First-principles data

* BaPdAlSi2 in I-4m2: r2SCAN+rVV10 density of states within about 0.2 eV of the Fermi level 0.276 states/eV per atom
* WC-type hafnium monosulfide, (11-20)-oriented surface, 8.4 Å film: WC theoretical band gap 0.00 eV
* hexagonal Ir3Ni in P-6m2, (11-20)-oriented surface, 5.4 Å film: r2SCAN surface energy 2.99 J/m2
* tetragonal LaY4Ag in P4/mmm, (101)-oriented surface, 10.4 Å film: r2SCAN+SOC work function 2.99 eV
* monoclinic PdIn in C2/m, neutral missing indium atom (v_In) (next to 5 In and 6 Pd), 30-atom cell, In-rich: MACE-MPA-0 (machine-learned potential) formation energy 1.69 eV
* monoclinic CuGaOS in P2_1/c: HSEsol mean electron effective mass 0.21 m_e
* Cd6Zn4Se2Te5S3 in Pm: PBEsol energy of mixing from Cd3Zn2SeTe4 and Cd3Zn2SeS4 in the R3m structure 30.19 meV/atom
* L12 TaRh3 in Pm-3m, (111)-oriented surface, 11.1 Å film: HSE06 work function 4.82 eV